DFT results

Q: What does DFT-PBEsol give for BiPO4 (Cmcm)?
A: The computed minimum direct band gap is 4.066 eV.